Calculated properties

Compound; Space group; System; Theory; Result; experimental value
Mg2GeSiP4; I-4; -; MACE-MPA-0 (machine-learned potential); volume 22 Å³/atom; -
cubic LaH2; -; -; BEEF-vdW; formation energy -0.6 eV/atom; formation enthalpy -48.3 kcal/mol (298 K)
Si2N2O; Cmc21; +1.12% shear strain between [001] and [100]; DFT-r2SCAN; "mean distance to the nearest neighbour 1.663 Å; shortest distance from Si to its first shell of neighbours 1.624 Å; longest distance from Si to its first shell of neighbours 1.730 Å"; -
orthorhombic CuC2N3; Cmcm; ε_biax = -2% in the (001) plane; B3LYP; computed band gap 4.1 eV; -
cubic SnPd2Cu; Fm-3m; -; DFT-r2SCAN; "density 10.66 g/cm³; mean distance to the nearest neighbour 2.714 Å; lattice constant a 6.267 Å; mean distance from the Sn site to its 8 nearest neighbours 2.714 Å"; SnPd2Cu (cabriite, Pmmm): density 10.7 g/cm³ (calculated from measured cell, X-ray)
trigonal KNaAsH; P3m1; -; DFT-r2SCAN; highest zone-centre vibration of the computed cell 2038 cm⁻¹; -
monoclinic YCuS2; P2/m; -; DFT-r2SCAN; formation energy -1.6 eV/atom; -
cubic HfRuCoZn; F-43m; -; DFT-HSE06; "density of states within about 0.2 eV of the Fermi level 0.526 states/eV per atom; mean Fermi velocity 5.390 10⁵ m/s; shear modulus (Hill average) 73.76 GPa; Young's modulus (Hill average) 195.4 GPa; elastic constant C11 272.1 GPa; elastic constant C12 142.3 GPa"; -
ScPdGaAl4; P4/mmm; -; DFT-PBEsol; bulk modulus 101 GPa; -
cubic Mg3ZnO; Pm-3m; -; SevenNet-0 (machine-learned potential); volume 15 Å³/atom; -
tetragonal BaAg2PtSi; I4mm; -; DFT-r2SCAN; "density 8.677 g/cm³; mean distance to the nearest neighbour 2.621 Å; lattice constant a 4.593 Å; lattice constant c 10.46 Å; mean distance from the Ag site to its 4 nearest neighbours 2.734 Å"; -
tetragonal Sr3Ga2O6; I4/mmm; -; MS-B86bl; hole mass (harmonic mean over directions) 1.105 m_e; -